First-principles data

1. Bi3TcO7 [P21, monoclinic]: r²SCAN (remark: with spin-orbit coupling) energy relative to competing phases 44 meV/atom